First-principles data

Calculations on an O atom (bonded to 1 In, 1 Ga and 2 Zn at 1.88 to 2.45 Å) in amorphous InGaZnO4 generated with a cooling rate of 270 K/ps (defect-free, quenched sample 1) with LAK on r²SCAN geometries (remark: such values missed their lab check; a learned potential made the glass) yield a quadrupole coupling C_Q of ¹⁷O of 5.35 MHz.